Calculated properties

| formula | symmetry | system | theory | remark | surface energy [J/m2] |
|---|---|---|---|---|---|
| TbCu₃S₃ (terbium copper sulfide) | R3̄ | (101̄1)-oriented surface | r2SCAN meta-GGA | - | 0.6 |
| Ti₅Sn₂C₃ (titanium tin carbide) | R3̄m | (011̄5)-oriented surface | r2SCAN meta-GGA | - | 1.9 |
| CaCdZn₂O₄ (calcium cadmium zinc oxide) | I4̄2m | (102)-oriented surface | r2SCAN meta-GGA | - | 0.9 |
| BaCd₂O₃ (barium cadmium oxide) | Imm2 | (031)-oriented surface | r2SCAN meta-GGA | - | 0.8 |
| Mg2TeSe | R3m | (01-15) surface | r2SCAN meta-GGA | may be polar | 0.6 |
| CuBC₄N₄ (111) surface | P4̄3m | - | r2SCAN+rVV10 | may be polar | 0.5 |
| Mn-Co compound Mn₈Co | I4/mmm | (301)-oriented surface | r2SCAN meta-GGA | - | 1.7 |
| L12 TaRh₃ (211) surface | - | - | r2SCAN meta-GGA | - | 2.9 |
| α-SnWO₄ (010) surface | - | - | r2SCAN meta-GGA | - | 0.3 |
| Pa3Ru7P4 | C2/m | (001) surface | r2SCAN meta-GGA | - | 1.7 |
| CaCd2P2 | P-3m1 | (10-12) surface | r2SCAN meta-GGA | - | 0.7 |
| Ca₃IrSi₃ (calcium iridium silicide) | Cmcm | (010)-oriented surface | r2SCAN meta-GGA | - | 0.9 |